Computed values

Calculations on intermetallic RhCu2 [P-3m1] with r2SCAN+rVV10 yield a N(E) within ~0.4 eV of EF of 0.727 states/eV per atom.

Calculations on a neutral Vac_Sr center (5-fold site) in Sr3OsO6 (strontium osmium oxide) [P-1] (30 atoms per supercell) with OFR2 (remark: doubtful: the cell, or its vacuum, may be too small for this result) yield a N(E) within ~0.4 eV of EF of 0.427 states/eV per atom.

Calculations on a 2D sheet of Sb3Se4 with OFR2 (remark: doubtful) yield a N(E) within ~0.4 eV of EF of 0.387 states/eV per atom.

Calculations on Cd substituting for Ga (site 1 of 3) in Au4Ga3Sn3 [P3m1] (16.7% Cd) with r²SCAN yield a N(E) within ~0.4 eV of EF of 0.334 states/eV per atom.

With LDA, we obtain for Sc3Hf5N8 (scandium hafnium nitride) [R-3m] a N(E) within ~0.4 eV of EF of 0.258 states/eV per atom.

With PBEsol, we obtain for Zr substituting for Sr in SrCuAl2 [R-3m] (1 in 8) a N(E) within ~0.4 eV of EF of 0.556 states/eV per atom.

With PBEsol, we obtain for a neutral Ba_i center in intermetallic Ba2CaAu [R3m] (28 atoms per supercell) (remark: doubtful: the cell, or its vacuum, may be too small for this result) a N(E) within ~0.4 eV of EF of 1.151 states/eV per atom.

Calculations on Mo substituting for Zr (site 2 of 4) in Zr5Te6 [P-3m1] (1 in 15) with r²SCAN yield a N(E) within ~0.4 eV of EF of 0.598 states/eV per atom.

Calculations on Ca substituting for Sc in K2ScRuO6 [Fm-3m] (1 in 4) with r²SCAN yield a N(E) within ~0.4 eV of EF of 0.372 states/eV per atom.

With PBEsol, we obtain for a neutral Bi_Ag center (site 2 of 2) in intermetallic MgAg6Bi [P-6m2] (24 atoms per supercell) a N(E) within ~0.4 eV of EF of 0.304 states/eV per atom.

Calculations on a neutral Vac_Co center in intermetallic CoCu6Al [P4/mmm] (32 atoms per supercell) with HSE06 yield a N(E) within ~0.4 eV of EF of 0.255 states/eV per atom, a spin polarization around the Fermi energy of -1.15 % and a largest local spin magnetic moment μ_spin of 2.008 Bohr magnetons.

With r²SCAN, we obtain for a Ru_Fe center (next to 4 Fe and 8 Pd) in intermetallic Fe3Pd4Ni [C2/m] (1 in every 12 substituted) a N(E) within ~0.4 eV of EF of 0.671 states/eV per atom, a spin polarization around the Fermi energy of -57.98 %, a total magnetic moment per cell of 45.95 Bohr magnetons and a largest local spin magnetic moment μ_spin of 3.484 Bohr magnetons.

Calculations on a Pb_Sn center (5-fold site) in Sr2Rh4Sn3Sb (strontium rhodium tin antimonide) [C222] (1 in every 9 substituted) with HISS yield a N(E) within ~0.4 eV of EF of 0.381 states/eV per atom.

With r2SCAN+rVV10, we obtain for a Fe_Pt center in intermetallic Zr3Pt2AuAl3 [P31m] (1 in every 6 substituted) a N(E) within ~0.4 eV of EF of 0.423 states/eV per atom.

Calculations on AgAuCu4I4Br4 [Imm2] with optB86b-vdW yield a N(E) within ~0.4 eV of EF of 0.798 states/eV per atom.

Calculations on Y8Sb3Te4 [C2/m] with r²SCAN yield a N(E) within ~0.4 eV of EF of 0.464 states/eV per atom.

Calculations on a Bi_Mg center in MgCuSnS4 (magnesium copper tin sulfide) [Imma] (1 in every 4 substituted) with mBEEF yield a N(E) within ~0.4 eV of EF of 0.532 states/eV per atom.

With rVV10, we obtain for a neutral N interstitial in CaNiRuGe2 [I-4m2] (25-atom cell) a N(E) within ~0.4 eV of EF of 0.442 states/eV per atom.

Calculations on a neutral Vac_Ti center in TiTaNb2C3 (titanium tantalum niobium carbide) [R3m] (28 atoms per supercell) with HSE06 yield a N(E) within ~0.4 eV of EF of 0.269 states/eV per atom.

With r²SCAN, we obtain for a neutral Vac_Pt center (site 1 of 4) in intermetallic Sc2CrPt9 [P4/mmm] (24 atoms per supercell) a N(E) within ~0.4 eV of EF of 0.747 states/eV per atom, a spin polarization around the Fermi energy of 26.85 %, a total magnetic moment per cell of 4.355 Bohr magnetons and a largest local spin magnetic moment μ_spin of 3.186 Bohr magnetons.

With vdW-DF3-opt1, we obtain for a Te_Sb center (site 2 of 2) in La4Sb3Bi [I4/mmm] (1 in every 12 substituted) a N(E) within ~0.4 eV of EF of 0.202 states/eV per atom.

With BLYP, we obtain for a neutral Ga_Pt center (next to 2 Ga) in intermetallic Sr4Pt3Ga [Pmm2] (32 atoms per supercell) a N(E) within ~0.4 eV of EF of 0.456 states/eV per atom.

With SOGGA, we obtain for a neutral H_i center in intermetallic LaCu3Ga4 [P4/mmm] (32 atoms per supercell) a N(E) within ~0.4 eV of EF of 0.420 states/eV per atom.

Calculations on intermetallic MgCu9Sn2 [R-3m] with r²SCAN yield a N(E) within ~0.4 eV of EF of 0.327 states/eV per atom.

Calculations on Cd substituting for Au (11-fold site) in Au2Zn3Sn2 [P63/mmc] (1 in 12) with optB88-vdW yield a N(E) within ~0.4 eV of EF of 0.323 states/eV per atom.

With LDA, we obtain for intermetallic Ru3IrCo3 [P3m1] a N(E) within ~0.4 eV of EF of 1.149 states/eV per atom, a spin polarization around the Fermi energy of -8.70 % and a largest local spin magnetic moment μ_spin of 1.620 Bohr magnetons.

With r²SCAN, we obtain for a neutral Ti vacancy (site 2 of 4) in Ti9VSi6 [P312] (32-atom cell) a N(E) within ~0.4 eV of EF of 0.634 states/eV per atom.

With r²SCAN, we obtain for CaRhGe2 (calcium rhodium germanide) [C2/m] a N(E) within ~0.4 eV of EF of 0.471 states/eV per atom.

Calculations on Ga substituting for Al (next to 8 Al and 6 Cr) in Cr4Al3 [I4/mmm] (1 in 15) with PBEsol yield a N(E) within ~0.4 eV of EF of 0.579 states/eV per atom, a spin polarization around the Fermi energy of -0.59 %, a total magnetic moment per cell of 3.845 Bohr magnetons and a largest local spin magnetic moment μ_spin of 0.796 Bohr magnetons.

With PBEsol, we obtain for a neutral Vac_Mg center (next to 10 Mg and 2 Y) in intermetallic Mg5Y [R32] (24 atoms per supercell) a N(E) within ~0.4 eV of EF of 0.647 states/eV per atom.

Calculations on intermetallic Ba2Pt3Zn6 [P31m] with BEEF-vdW yield a N(E) within ~0.4 eV of EF of 0.383 states/eV per atom.

Calculations on a Ge_Nb center in L12 NbRu3 [Pm-3m] (x_Ge = 25%) with HSE06 yield a N(E) within ~0.4 eV of EF of 0.789 states/eV per atom.